r2SCAN+rVV10 run on clean Rh(111) surface, Cl atom (bonded to 3 Rh of the surface) of the adsorbed product of the step TaCl5 → TaCl4* + Cl*, coverage 1.01 per nm² (remark: the product may have lower forms) finished: shortest Cl–Rh bond length to the surface = 2.43 angstrom, max. Cl-Rh bond length (adsorbate-substrate) = 2.44 angstrom, height above the topmost non-hydrogen atom of the adsorbate-free surface = 1.9 angstrom